{"formula": "delafossite CuAlO₂", "sg": "R-3m, #166", "measured": "linear thermal expansion coefficient 4.1 10⁻⁶/K (delafossite, along c)", "xc": "r²SCAN", "α_V/3 at 300 K (r2SCAN, full QHA) [ppm/°C]": 6.6, "degree of cancellation of the positive thermal expansivity contribution by negative-γ phonon modes at T = 300 K (r2SCAN meta-GGA) [%]": 0.00, "phonon thermal conductivity divided by linear expansion coefficient at 300 K from r2SCAN [MW/m]": 9.67}
{"formula": "A7 P", "sg": "R-3m, #166", "measured": "P (white, I-43m): linear thermal expansion coefficient 126 10⁻⁶/K (293 K)", "xc": "r2SCAN+rVV10", "α_V/3 at 300 K (r2SCAN, full QHA) [ppm/°C]": 15.2, "degree of cancellation of the positive thermal expansivity contribution by negative-γ phonon modes at T = 300 K (r2SCAN meta-GGA) [%]": 1, "Eα² at 300 K (Young's modulus E, mean linear CTE α from dispersion-corrected r2SCAN) [J/(m³ K²)]": 28.7}
{"formula": "MnNi₂Ge₃", "sg": "Pnma, #62", "xc": "r²SCAN", "α_V/3 at 300 K (r2SCAN, full QHA) [ppm/°C]": 14.2, "degree of cancellation of the positive thermal expansivity contribution by negative-γ phonon modes at T = 300 K (r2SCAN meta-GGA) [%]": 0.00, "abs(mean α_L − 21 × 10⁻⁶/K) at 300 K (r²SCAN) [ppm/°C]": 7.8}
{"formula": "MgSiAs₂", "sg": "Pna2₁, #33", "xc": "r²SCAN", "α_V/3 at 300 K (r2SCAN, full QHA) [ppm/°C]": 5.4, "degree of cancellation of the positive thermal expansivity contribution by negative-γ phonon modes at T = 300 K (r2SCAN meta-GGA) [%]": 20, "lowest linear thermal expansion coefficient in any direction at 300 K (r2SCAN) [ppm/°C]": 3.4, "largest principal thermal expansion coefficient at 300 K calculated with r2SCAN [ppm/°C]": 9.1, "coefficient of linear thermal expansion α along the lowest-expansion axis (300 K, r²SCAN) [ppm/°C]": 3.4}
{"formula": "Pm₃Pd₂₀P₆", "sg": "Fm-3m, #225", "xc": "r²SCAN", "α_V/3 at 300 K (r2SCAN, full QHA) [ppm/°C]": 15.8, "degree of cancellation of the positive thermal expansivity contribution by negative-γ phonon modes at T = 300 K (r2SCAN meta-GGA) [%]": 0.00}